r²SCAN+U gives KMnMo2O8 in P-1 an average net Bader charge per K atom of 0.90 e, an average net Bader charge per Mn atom of 1.94 e, an average net Bader charge per Mo atom of 2.76 e and an average net Bader charge per O atom of -1.05 e.